{"formula": "Bi2SeS2", "sg": "Pnma", "case": "start: HSE06", "xc": "G0W0@HSE06 with spin-orbit coupling", "G0W0 class margin [eV]": 1.32, "E_inv (G0W0, negative for inverted bands) [eV]": 1.32}
{"formula": "Rh2BeGe", "sg": "Fm-3m", "case": "start: HSE06", "xc": "G0W0@HSE06 with spin-orbit coupling", "G0W0 class margin [eV]": 1.46}